Calculated properties

When a Ga atom (bonded to 5 O; 3.85 Å from the defect) at interstitial H (charge -1; as a hydroxyl; nearest metals Ga at 2.4 Å, Ga at 2.5 Å, Ga at 2.6 Å, Ga at 2.6 Å and Ga at 2.9 Å) in amorphous Ga2O3 is calculated with LAK on r2SCAN geometries (remark: such values missed their lab check; a learned potential made the glass; metals trap two of the electrons; includes a lasting rearrangement of the glass), the ⁷¹Ga NMR quadrupolar coupling parameter C_Q is -14.9 MHz.
We ran LAK on r2SCAN geometries on a Ga atom (bonded to 4 O; 3.24 Å from the defect) at an O vacancy (charge 0; the missing O was bonded to 1 Ga and 2 Zn; nearest metals Ga at 1.5 Å, Zn at 1.6 Å, Zn at 2.5 Å, Ga at 3.2 Å and Ga at 3.5 Å) in amorphous Ga-Zn mixed oxide with a molar Ga-to-Zn ratio of 5:1 (remark: such values missed their lab check; a learned potential made the glass; the sign means little, as η is near 1) and found that its ⁷¹Ga NMR quadrupolar coupling parameter C_Q is -20.1 MHz.
When a Ga atom (with a share of the trapped electrons; neighbours O at 1.89, 1.90 and 2.06 Å; nearest metal Ga at 2.43 Å; 1.8 Å from the defect) at an O vacancy (charge 0; the missing O was bonded to 3 Ga; nearest metals Ga at 1.3 Å, Ga at 1.8 Å, Ga at 2.9 Å, Zn at 3.4 Å and Ga at 3.5 Å) in amorphous Ga-Zn mixed oxide with a molar Ga-to-Zn ratio of 2:1 is calculated with HSE06 on r2SCAN geometries (remark: such values missed their lab check; a learned potential made the glass; includes a lasting rearrangement of the glass), the ⁷¹Ga NMR quadrupolar coupling parameter C_Q is 31.8 MHz and the EFG tensor asymmetry is 0.85.
We ran r2SCAN on a Ga atom (bonded to 4 O; 3.60 Å from the defect) at an O vacancy (charge 0; the missing O was bonded to 1 In and 2 Ga; nearest metals Ga at 1.5 Å, Ga at 1.7 Å, In at 2.2 Å, Ga at 3.5 Å and Ga at 3.6 Å) in amorphous In-Ga oxide (In:Ga = 1:5) (remark: such values missed their lab check; a learned potential made the glass) and found that its ⁷¹Ga NMR quadrupolar coupling parameter C_Q is 29.5 MHz and its EFG tensor asymmetry is 0.73.